DFT results

GaAl$_5$SbAs$_5$ (space group P3m1), (0001) in-plane biaxial strain of -3%
functional: DFT-r2SCAN
elastic strain energy: 23.32 meV per atom
⟨σ$_∥$⟩ (tension positive): -5.448 GPa

magnesium carbonate (MgCO$_3$) (space group P321), ε = +2% along [0001], all other strain components zero
functional: PET-MAD-S 1.6 (machine-learned potential)
elastic strain energy: 1.905 meV per atom
uniaxial stress (tension positive): 3.196 GPa

BaPdCuGa (space group R3m), (0001) in-plane biaxial strain of -3%
functional: AM05
remark: doubtful
elastic strain energy: 20.40 meV per atom

potassium orthovanadate (K$_3$VO$_4$) (space group I$\bar{4}$2m), (001) in-plane biaxial strain of -1%
functional: DFT-PBEsol
elastic strain energy: 0.448 meV per atom
⟨σ$_∥$⟩ (tension positive): -0.376 GPa

InGa$_2$N$_3$ (space group P3m1), (0001) in-plane biaxial strain of +2.4%
functional: DFT-PBEsol
elastic strain energy: 14.08 meV per atom
⟨σ$_∥$⟩ (tension positive): 7.622 GPa

ScAlPAs (space group R3m), +0.5% biaxial strain in the (11-20) plane
functional: DFT-PBEsol
elastic strain energy: 0.400 meV per atom
⟨σ$_∥$⟩ (tension positive): 0.537 GPa

zinc-blende ZnSe (space group F-43m), +2% biaxial strain in the (110) plane, other dimensions held
functional: DFT-r2SCAN
elastic strain energy: 8.063 meV per atom
⟨σ$_∥$⟩ (tension positive): 2.849 GPa

L12-ordered Au$_3$Cu, +2% biaxial strain in (110), no Poisson relaxation
functional: PET-MAD-S 1.6 (machine-learned potential)
elastic strain energy: 9.889 meV per atom
⟨σ$_∥$⟩ (tension positive): 4.725 GPa